{"compound": "CaF2", "space_group": "Fm-3m, no. 225", "system": "Li_i center", "method": "r2SCAN", "remark": "the guest may have taken a host atom's site; this charge state isn't settled; may be far off, from a poor partition", "Bader charge of the Li atom in charge state -1 [e]": 0.85}
{"compound": "Ru(acac)3 adsorbed on β-Si3N4(0001) with 6.0 F and 6.0 NH per nm²", "system": "non-dissociative adsorption, θ = 0.67 nm⁻²", "method": "r²SCAN+rVV10", "remark": "not checked against measurements", "adsorption energy, defined as E(adsorbate/surface) − E(surface) − E(free adsorbate) [eV]": -0.72}
{"compound": "Ge", "system": "F_i center, defect charge +1, lattice constants taken from experiment", "method": "r2SCAN", "remark": "such values missed their lab check; one k-point can split like atoms by about 0.3 eV", "initial-state Ge 2p core-level binding-energy shift relative to the perfect crystal, averaged over 2 atoms 1.9 Å from the defect center [eV]": 0.85, "initial-state Ge 2p core-level binding-energy shift relative to the perfect crystal, averaged over 2 atoms 3.1 Å from the defect center [eV]": 0.17, "initial-state shift in Ge 2p core-electron binding energy (ΔCEBE) from its perfect-crystal value, for a single atom 3.2 Å from the defect center [eV]": 0.18, "initial-state shift in Ge 2p core-electron binding energy (ΔCEBE) from its perfect-crystal value, for a single atom 3.3 Å from the defect center [eV]": 0.19, "initial-state Ge 2p core-level binding-energy shift relative to the perfect crystal, averaged over 2 atoms 3.4 Å from the defect center [eV]": 0.22, "initial-state Ge 2p core-level binding-energy shift relative to the perfect crystal, averaged over 2 atoms 3.9 Å from the defect center [eV]": 0.27}
{"compound": "the gas-phase ligand exchange AlCl3 + Si2H6 → AlHCl2 + SiH3SiH2Cl", "method": "ωB97M-V//ωB97X-D3(BJ)", "transmission coefficient κ (Eckart tunneling, highest TS, 100 °C)": 1, "transmission coefficient κ (Eckart tunneling, highest TS, 200 °C)": 1, "transmission coefficient κ (Eckart tunneling, highest TS, 300 °C)": 1, "transmission coefficient κ (Eckart tunneling, highest TS, 400 °C)": 1}
{"compound": "EtOH adsorbed on Si(111), with one H on each top Si atom", "system": "non-dissociative adsorption, θ = 0.87 nm⁻²", "method": "r²SCAN+rVV10", "deformation energy of the substrate [eV]": 0.01, "distortion energy of the adsorbate, E_dist,ads [eV]": 0.00, "adsorbate-surface interaction energy relative to the deformed fragments [eV]": -0.23, "nonlocal correlation contribution to the adsorption energy (dispersion) [eV]": -0.15}
{"compound": "bare Mo(110) slab", "system": "reaction butanal → C4H7O* + H* (by C-H scission), in-plane cell area 1.12 nm²", "method": "r²SCAN+rVV10", "Bader charge of the reacting Mo atom at the transition state [e]": 0.34, "Bader charge of the reacting C atom at the transition state [e]": -0.11, "Bader charge of the reacting H atom at the transition state [e]": -0.20}
{"compound": "the reaction TaCl5* + AlH3* → AlH3Cl* + TaCl4* on Al-terminated Al3Ta(110)", "method": "harmonic transition-state theory on rev-vdW-DF2", "remark": "this method missed its lab check on barriers", "log10(k_f/s⁻¹) at 200 °C, per site at unit coverages": 6.6, "log10(k_f/s⁻¹) at 300 °C, per site at unit coverages": 7.7, "log10(k_f/s⁻¹) at 400 °C, per site at unit coverages": 8.5}
{"compound": "amorphous SiO2 surface with F at an areal density of 4.1 atoms/nm²", "system": "C atom (in C3H6O; bonded to 3 H and C; C-C 1.52 Å) of reacted acetone (inserted into a surface Si-O bond), surface coverage 0.69 nm⁻²", "method": "PBEsol ΔSCF on r²SCAN+rVV10 geometries", "remark": "its lab check passed, but had no case like this; one small patch, and a learned potential made the glass; the surface is metastable, as it has a lower form; other products may be lower", "BE(C 1s) relative to E_vac of the surface prior to adsorption (single-line experimental calibration) [eV]": 290.80}
{"compound": "a-HfO2 with a surface OH coverage of 6.7 per nm²", "system": "reaction O-H* + HfCp2Cl2 → O-Hf(C5H5)Cl2* + CpH (HfCp2Cl2 = dichlorobis(cyclopentadienyl)hafnium) at a full inhibitor layer of aniline (bound by aniline + OH* → C6H6N* + H2O; 4.2 per nm²), less one molecule per cell,, in-plane cell area 1.19 nm²", "method": "ωB97M-V//r²SCAN+rVV10", "remark": "not checked against measurements; from a constrained structure, not a true saddle; one patch of a glass that a learned potential made", "transition-state energy relative to the separated reactants [eV]": 1.32, "energy barrier with respect to the adsorbed state [eV]": 2.42, "transition-state energy difference between the inhibited and uninhibited surfaces (inhibited − uninhibited, each at its best site) [eV]": 1.98}
{"compound": "aqueous cleavage of the Si-Si bond of SiH(OH)-SiH2 in the ring SiH(OH)(SiH2)3 (a cluster model of amorphous silicon) by F⁻", "system": "extra explicit waters: 3, etchant: 1 M, mechanism: associative", "method": "ωB97M-V/C-PCM//B3LYP-D4", "remark": "this method missed its lab check", "Gibbs free energy barrier at 25 °C (largest rise from the reactants or any preceding minimum) [kJ mol⁻¹]": 32.1, "log10 of the per-bond transition state theory rate in s⁻¹ at 25 °C in 1 M etchant": 7.2}
{"compound": "amorphous In-Ga-Zn oxide (In:Ga:Zn = 4:1:1)", "system": "O atom (bonded to 2 In, 1 Ga and 1 Zn; 2.80 Å from the defect) at an O vacancy holding one H (charge +1; as H on metal; the missing O was bonded to 2 In and 2 Ga; nearest metals Ga at 1.8 Å, Ga at 2.0 Å, In at 2.3 Å, In at 2.4 Å and Ga at 3.4 Å)", "method": "LAK on r²SCAN geometries", "remark": "such values missed their lab check; a learned potential made the glass", "¹⁷O quadrupole coupling constant (C_Q) [MHz]": -1.81}
{"compound": "amorphous 1:3:2 indium-gallium-zinc oxide", "system": "O atom (bonded to 2 Ga and 1 Zn at 1.85 to 1.88 Å), quenched, defect-free, sample ID 4", "method": "HSE06 on r²SCAN geometries", "remark": "such values missed their lab check; a learned potential made the glass", "¹⁷O quadrupole coupling constant (C_Q) [MHz]": 6.16}